Computed values

With r2SCAN+rVV10, we obtain for the reaction Ru(EtCp)2 → C14H17Ru* + H* (by C-H scission, with the H going to the surface's N; Ru(EtCp)2 = bis(ethylcyclopentadienyl)ruthenium) on bare cubic-phase TaN(100) with a distortion (slab cell with a surface area of 1.54 nm²) (remark: a structure isn't fully relaxed; the ideal slab's distortion is peculiar to this cell) a d$_{TS}$(H–N) of the bond formed in the reaction of 1.32 angstrom, a d$_{TS}$(C–H) of the bond cleaved in the reaction of 1.42 angstrom and a lower bound on the magnitude of the imaginary vibrational frequency at the transition state of 1379 cm-1. With r2SCAN+rVV10, we obtain for the reaction Mo(NtBu)2(NMe2)* + H2 → MoH(NtBu)2* + HNMe2 on amorphous HfO2 with 6.7 OH per nm², carrying the product of O-H* + Mo(NtBu)2(NMe2)2 → O-Mo(NtBu)2(NMe2)* + HNMe2 (2.39 nm² cell) (remark: one patch of a glass that a learned potential made) a d$_{TS}$(H–N) of the bond formed in the reaction of 1.42 angstrom, a d$_{TS}$(Mo–H) of the bond formed in the reaction of 1.87 angstrom, an interatomic H–H distance at the TS for a bond that breaks of 0.97 angstrom, a d$_{TS}$(Mo–N) of the bond cleaved in the reaction of 2.30 angstrom, a lower bound on the magnitude of the imaginary vibrational frequency at the transition state of 916 cm-1 and a ZPE(TS) − ZPE(separated reactants) of 0.15 eV. Calculations on the reaction O-H* + Hf(NEtMe)4 → O-Hf(NEtMe)3* + HNEtMe (Hf(NEtMe)4 = tetrakis(ethylmethylamido)hafnium) on 4H-SiC(0001), with one OH on each top Si atom (1.80 nm² cell) with r2SCAN+rVV10 (remark: on the hexagonally stacked one of this polytype's two terraces) yield a d$_{TS}$(H–N) of the bond formed in the reaction of 1.36 angstrom, a d$_{TS}$(Hf–O) of the bond formed in the reaction of 3.49 angstrom, a d$_{TS}$(O–H) of the bond cleaved in the reaction of 1.17 angstrom, a d$_{TS}$(Hf–N) of the bond cleaved in the reaction of 2.15 angstrom, a lower bound on the magnitude of the imaginary vibrational frequency at the transition state of 677 cm-1 and a ZPE(TS) − ZPE(separated reactants) of -0.02 eV. With r2SCAN+rVV10, we obtain for the reaction ZrCp(NMe2)3 → C11H22N3Zr* + H* (by C-H scission, with the H going to the surface's N; ZrCp(NMe2)3 = (cyclopentadienyl)tris(dimethylamido)zirconium) on bare TiN(100) (1.16 nm² cell) (remark: crowded by its periodic images) a d$_{TS}$(H–N) of the bond formed in the reaction of 1.18 angstrom, a d$_{TS}$(C–H) of the bond cleaved in the reaction of 1.47 angstrom and a lower bound on the magnitude of the imaginary vibrational frequency at the transition state of 712 cm-1. With r2SCAN+rVV10, we obtain for the reaction O-H* + Hf(NMe2)4 → O-Hf(NMe2)3* + HNMe2 (with further changes of bonds; Hf(NMe2)4 = tetrakis(dimethylamido)hafnium) on GaN(0001) with a mixed 3:1 OH:H$_{2}$O termination, one group on every top Ga atom (slab cell with a surface area of 1.05 nm²) (remark: the polar slab has an unscreened field; the slab has a lower form) a d$_{TS}$(H–N) of the bond formed in the reaction of 1.39 angstrom, a d$_{TS}$(Hf–O) of the bond formed in the reaction of 2.32 angstrom, a d$_{TS}$(O–H) of the bond cleaved in the reaction of 1.17 angstrom, a d$_{TS}$(Hf–N) of the bond cleaved in the reaction of 2.16 angstrom, a lower bound on the magnitude of the imaginary vibrational frequency at the transition state of 986 cm-1 and a ZPE(TS) − ZPE(separated reactants) of 0.03 eV.